Within MACE-MPA-0 (machine-learned potential), In2Al3As4Sb [Cm] is found to have an average volume per atom of 26.7 Å3/atom. TaCo3 [I4/mmm] was studied in r²SCAN+rVV10, where its density of electronic states g(E) within roughly 0.2 eV on either side of the Fermi level equals 0.864 states/eV per atom, its average electron speed at the Fermi level equals 3.046 10⁵ m/s, its spin polarization P close to the Fermi level equals -65.94 % and its maximum local spin moment equals 1.245 μB. MgCdSTe [P3m1] was studied in vdW-DF3-opt2, where its computed smallest valence-to-conduction band gap at the same k-point equals 0.531 eV. HZO [Pmmn] (+2.25% shear strain between [010] and [100]) was studied in PBEsol, where its E_strained − E_unstrained equals 3.026 meV per atom and its shearing stress equals 3.908 GPa. Within PBEsol, IrAsTe [Pca21] (remark: without LO-TO splitting) is found to have a highest optical phonon frequency at Γ of 257 cm⁻¹. NaLiZrSe3 [C2/m] (-1.6% biaxial strain in the (001) plane) was studied in PET-MAD-S 1.6 (machine-learned potential) (remark: without LO-TO splitting), where its highest optical phonon frequency at Γ equals 295 cm⁻¹. Within GW (G0W0@r²SCAN), IrSF [P3m1] (at 4 GPa) is found to have a computed smallest valence-to-conduction band gap at the same k-point of 2.983 eV. Ge2SiN4 [Imma] (-0.75% biaxial strain in the (001) plane) was studied in HSE06, where its computed bandgap energy equals 3.65 eV. Within rVV10, In3Te4 [R-3m] (-0.5% biaxial strain in the (0001) plane) is found to have an a of 4.363 angstrom, a lattice parameter c of 41.10 angstrom, a theoretical density of 6.283 g cm⁻³, an avg. NN distance rNN of 3.002 angstrom, a shortest Te nearest-neighbour distance of 2.933 angstrom and a distance from Te to its farthest first-shell neighbor of 3.277 angstrom. When unstrained In3Te4 (hR7, R-3m) is measured, a = 4.27, c = 40.9 Å. Within HSE06, LaNi2SbAs [Cmcm] is found to have an average volume per atom of 18.6 Å3/atom. Within PET-OMat-S (machine-learned potential), InAgAs2 [P2/m] is found to have a heat of formation of 0.06 eV per atom. RbZn4P2Bi [R-3m] (on the lattice of RbCd4P2Bi) was studied in PBEsol (remark: without LO-TO splitting), where its highest optical phonon frequency at Γ equals 286 cm⁻¹. K2CuAuO4 [Amm2] was studied in r²SCAN (remark: doubtful), where its hole effective mass (harmonic mean over directions) equals 2.365 m0. V2TiMoSi4 [Pm] was studied in r²SCAN, where its theoretical density equals 5.430 g cm⁻³, its avg. NN distance rNN equals 2.441 angstrom, its a equals 4.813 angstrom, its b-axis length equals 3.723 angstrom, its lattice parameter c equals 6.111 angstrom and its conventional unit cell angle β equals 90.53 °. Sr2ZrAlO6 [Fm-3m] was studied in SCAN, where its density of electronic states g(E) within roughly 0.2 eV on either side of the Fermi level equals 0.448 states/eV per atom. CrAlF6 [R-3] was studied in PBEsol+U+SOC, where its magnetic moment equals 0.37 μB per atom.